Compound  System  Theory  Ti–NH3 bond length [Å]  r_min(Ti–O_water) [Å]  d_max(Ti–OH2) [Å]
aqueous [Ti(NH3)(H2O)6] complex with a net charge of +4  seven-coordinate capped trigonal prismatic, singlet  B3LYP-D4/C-PCM with no outer waters  2.123  1.995  2.100